With DFT-r2SCAN, we obtain for NaAgAl2F8 in P21/m an E_f of -3.29 eV per atom.